First-principles data

crystal	space group	case	functional	remark	result
low-density a-InGaZnO₄ (ρ = 4.75 g/cm³)	-	O atom (bonded to 3 In at 2.05 to 2.15 Å), defect-free, quenched sample 6	r²SCAN with semicore states	such values missed their lab check; a learned potential made the glass	quadrupole coupling C_Q of ¹⁷O 5.31 MHz
H-terminated Si(100)-(2×1) (one H per dimer atom)	-	surface Si atom (bonded to 3 Si, and to Hf of the adsorbate; 0.2 Å above the adsorbate-free surface's top heavy atom) beside the adsorbed product of the step Si-H* + Hf(MeCp)2Me(OMe) → Si-Hf(MeCp)2(OMe)* + CH4, coverage 0.85 per nm²	r²SCAN ΔSCF on r²SCAN+rVV10 geometries	its lab check passed, but had no case like this; the product may have lower forms	core-level Si 2p3/2 binding energy (from the vacuum level of the adsorbate-free surface, calibrated to one measured line) 103.54 eV; core-level Si 2p3/2 binding-energy shift (relative to the substrate's own line) -0.31 eV; initial-state part of the Si 2p3/2 shift (relative to the substrate's own line) -0.30 eV; final-state (screening) part of the Si 2p3/2 shift (relative to the substrate's own line) -0.01 eV
electron-attachment-induced cleavage of vapor-phase CHF₂CHF₂ into neutral CHF₂CHF and the atomic fluorine anion	-	parent molecule: 1,1,2,2-tetrafluoroethane	B2GP-PLYP-D3(BJ)//ωB97X-D3(BJ)	not checked against measurements	thermochemical threshold energy at 0 K 1.63 eV
Heusler Ni2NbGa	Fm-3m	r2SCAN structure	HSE06 + Boltzmann transport with a constant mean free path	the same calculation in r2SCAN missed its lab check; the lattice has imaginary phonons at 295 K in one or more functionals	apparent carrier density from the size of the mean Hall coefficient at 295 K 1.82 ×10²² cm⁻³; Hall mobility at 295 K per nm of mean free path 2.51 cm²/(V s)
amorphous SiO2 with 4.1 OH per nm²	-	reaction [C4H12NSi]* + Ru(chd)(CO)3 → [C4H12NSi]Ru(chd)(CO)2* + CO (Ru(chd)(CO)3 = tricarbonyl(1,3-cyclohexadiene)ruthenium) at a full inhibitor layer of bis(dimethylamino)dimethylsilane (bound by SiMe2(NMe2)2 + H* → SiC4H12N* + C2H7N; 2.1 per nm²), less one molecule per cell,, 1.45 nm² cell	r²SCAN+rVV10	not checked against measurements; one patch of a glass that a learned potential made; the reference layer relaxed to a lower form; the slab has a lower form	reaction energy (from the separated reactants to the adsorbed products) 0.57 eV; reaction energy (from the separated reactants to the separated products) 0.75 eV
Si–Si bond cleavage in the SiGeSn cluster model Si(SiH₃)(SnH₃)(OH)-SiH₃ by HF₂⁻ in aqueous solution	-	3 further explicit waters, etchant at 1 mol/L, associative path	ωB97M-V/C-PCM//B3LYP-D4	this method missed its lab check	Gibbs energy of the reactant complex relative to the separated reactants (25 °C) 24.4 kJ/mol; Gibbs energy of the first transition state relative to the separated reactants (Si-F forms, 25 °C) 46.9 kJ/mol; Gibbs energy of the intermediate relative to the separated reactants (adduct, 25 °C) 15.0 kJ/mol; Gibbs energy of the second transition state relative to the separated reactants (Si-Si breaks and 2 H transfers, 25 °C) 96.6 kJ/mol; Gibbs energy of the product complex relative to the separated reactants (25 °C) -96.8 kJ/mol
wurtzite-type Al₀.₇₅Sc₀.₂₅N with gallium substituted on 16.7% of the cation sites	-	(0001) film at -3% biaxial strain, one quasi-random Al28Sc12Ga8N48 cell, lowest unconstrained path found for polarization reversal in 48 formula units	DFT-PBEsol	not checked against measurements	switching barrier 89.6 meV per formula unit
isolated neutral Sc–La diatomic system	-	lowest electronic state found, positive if the La end is positive	scalar-relativistic r²SCAN	-	dipole moment (0.7 Å apart) -2.32 D; dipole moment (0.8 Å apart) 0.32 D; dipole moment (0.9 Å apart) 2.45 D; dipole moment (1 Å apart) 2.82 D; dipole moment (1.1 Å apart) 3.16 D; dipole moment (1.2 Å apart) 0.75 D
Si₀.₅Ge₀.₅(100)-(2×1), initially with one H on each dimer atom, in which 0.8 H per nm² have been swapped for Br	-	reaction H(surface) + 1/2 Br2(g) → Br(surface) + 1/2 H2(g), 1.23 nm² cell	RPBE//r²SCAN+rVV10	r2SCAN+rVV10 missed its lab check on metals; one random arrangement of the alloy	mean reaction energy (from zero up to this coverage) -1.17 eV
the reaction hfac* + NH3* → Hhfac* + NH2* on Ru(0001)	-	Hhfac: hexafluoroacetylacetone (enol), hfac: hexafluoroacetylacetonate	r²SCAN+rVV10//rev-vdW-DF2	the same calculation in rev-vdW-DF2 missed its lab check; a lower minimum lies just before the saddle	activation barrier from the separately adsorbed reactants 0.88 eV
Ga₂O₃ in the amorphous phase	-	O atom (bonded to 3 Ga; 2.79 Å from the defect) at interstitial H (charge +1; as a hydroxyl; nearest metals Ga at 2.4 Å, Ga at 2.5 Å, Ga at 3.0 Å, Ga at 3.3 Å and Ga at 3.4 Å)	LAK on r²SCAN geometries	such values missed their lab check; a learned potential made the glass	quadrupole coupling C_Q of ¹⁷O 3.78 MHz
gaseous AlH2(CH3CH(CH3)O)	-	10 Pa in 100 Pa of N2	unimolecular rate theory on CCSD(T)//PBE0-D3(BJ)	the same calculation in ωB97M-V missed its lab check on main-group rates	log10 of an upper bound on the total one-step unimolecular decomposition rate in s⁻¹ (100 °C) -8.7; log10 of an upper bound on the total one-step unimolecular decomposition rate in s⁻¹ (200 °C) -3.1; log10 of an upper bound on the total one-step unimolecular decomposition rate in s⁻¹ (300 °C) 0.4; log10 of an upper bound on the total one-step unimolecular decomposition rate in s⁻¹ (400 °C) 2.3; temperature at which an upper bound on the total one-step unimolecular decomposition rate reaches 0.01 s⁻¹ 225 °C